* Tb5Zn4In (P4/mmm, no. 123), (1 1 0)-oriented surface: r2SCAN r2SCAN-calculated energy of nondissociative adsorption of NH3 -1.03 eV
* Tb2Ta2C3 (C2/m), (001) surface: r2SCAN r2SCAN-calculated energy of nondissociative adsorption of NH3 -0.92 eV
* alpha-ThSi2-type LaGe2 (I41/amd), (105) surface: r2SCAN r2SCAN-calculated energy of nondissociative adsorption of NH3 -0.93 eV
* stannite-type Cu2CdGeTe4, (1 0 2)-oriented surface: r2SCAN r2SCAN-calculated energy of nondissociative adsorption of NH3 -1.13 eV
* Ca2Ga2O5 (Ima2, no. 46), (0 1 0)-oriented surface: r2SCAN r2SCAN-calculated energy of nondissociative adsorption of NH3 -1.48 eV
* Ho2PSe (Pmmn, no. 59), (0 1 0)-oriented surface: r2SCAN r2SCAN-calculated energy of nondissociative adsorption of NH3 -1.00 eV
* ThCr2Si2-type SrCo2P2, (0 0 1)-oriented surface: r2SCAN r2SCAN-calculated energy of nondissociative adsorption of NH3 -0.67 eV
* VMo4Ge3 (I4/mcm, no. 140), (1 1 0)-oriented surface: r2SCAN r2SCAN-calculated energy of nondissociative adsorption of NH3 -1.42 eV
* GaSnO2 (R-3m, no. 166), (01-12)-oriented surface: r2SCAN r2SCAN-calculated energy of nondissociative adsorption of NH3 -0.83 eV
* Dy6TmS8 (Fm-3m, no. 225), (1 0 0)-oriented surface: r2SCAN r2SCAN-calculated energy of nondissociative adsorption of NH3 -0.86 eV
* KTaO3 (Pm-3m), (100) surface: r2SCAN r2SCAN-calculated energy of nondissociative adsorption of NH3 -0.74 eV
* TiOF (P4/mmm), (110) surface: r2SCAN r2SCAN-calculated energy of nondissociative adsorption of NH3 -1.01 eV
* Ba4AlSi3 (Pmm2), (010) surface: r2SCAN r2SCAN-calculated energy of nondissociative adsorption of NH3 -0.81 eV
* CuMnZrS4 (Imma, no. 74), (0 1 1)-oriented surface: r2SCAN r2SCAN-calculated energy of nondissociative adsorption of NH3 -1.32 eV
* CrB-type YbSi (Cmcm, no. 63), (0 1 0)-oriented surface: r2SCAN r2SCAN-calculated energy of nondissociative adsorption of NH3 -0.79 eV
* ScO (Fm-3m, no. 225), (1 0 0)-oriented surface: r2SCAN r2SCAN-calculated energy of nondissociative adsorption of NH3 -1.22 eV
* AsTe (Fm-3m), (100) surface: r2SCAN r2SCAN-calculated energy of nondissociative adsorption of NH3 -0.17 eV
* Nb3GeC (Cmcm), (130) surface: r2SCAN r2SCAN-calculated energy of nondissociative adsorption of NH3 -1.06 eV
* ZrNbB2 (Amm2, no. 38), (0 0 1)-oriented surface: r2SCAN r2SCAN-calculated energy of nondissociative adsorption of NH3 -1.12 eV
* O-phase Ti2NbAl, (1 1 0)-oriented surface: r2SCAN r2SCAN-calculated energy of nondissociative adsorption of NH3 -1.28 eV
* Na15Pb4 (I-43d, no. 220), (1 1 0)-oriented surface: r2SCAN r2SCAN-calculated energy of nondissociative adsorption of NH3 -0.55 eV
* Eu3PbO (Pm-3m), (100) surface: r2SCAN r2SCAN-calculated energy of nondissociative adsorption of NH3 -0.56 eV
* Ba2Zn6Ge3 (P-62m, no. 189), (10-10)-oriented surface: r2SCAN r2SCAN-calculated energy of nondissociative adsorption of NH3 -0.77 eV
* NbMn2P12 (C2/c), (10-1) surface: r2SCAN r2SCAN-calculated energy of nondissociative adsorption of NH3 -1.03 eV
* rocksalt ZrC (Fm-3m, no. 225), (1 0 0)-oriented surface: r2SCAN r2SCAN-calculated energy of nondissociative adsorption of NH3 -0.78 eV
* Mn5Ge3 (P6_3/mcm, no. 193), (10-12)-oriented surface: r2SCAN r2SCAN-calculated energy of nondissociative adsorption of NH3 -0.89 eV
* Sc5Ge2 (C2/c), (20-1) surface: r2SCAN r2SCAN-calculated energy of nondissociative adsorption of NH3 -1.31 eV